DFT results

* Si₄Ge₂SnC in Cm: sX-LDA theoretical band gap 0.00 eV
* ZnZr₅ in P6̄2m: MACE-MPA-0 (machine-learned potential) lowest optical phonon at the zone centre (negative if imaginary) 69.42 cm⁻¹